First-principles data

crystal	case	theory	remark	result
H₂(ads) → 2 H(ads) on Cp-covered Mo(110) (2.3 Cp nm⁻²)	1.75 nm² cell	harmonic transition-state theory on optB88-vdW//rev-vdW-DF2	the same calculation in rev-vdW-DF2 missed its lab check on clean surfaces' barriers; an adsorbed state may be short-lived	log10 kf(200 °C) in s⁻¹ 13.0; log10 kf(300 °C) in s⁻¹ 13.1; log10 kf(400 °C) in s⁻¹ 13.1
coincidence interface of NiAl(110) with O-terminated α-quartz SiO2(0001)	matched at 15:8 surface cells, rotated by 30°, SiO2 strained by 2.9% and 0.8%	RPBE	the same calculation in r2SCAN missed its lab check; an idealized interface; a lower structure may exist; the partner has distorted; the bare oxygen-rich face may have a lower form	work of adhesion (W_adh) 4.00 J/m²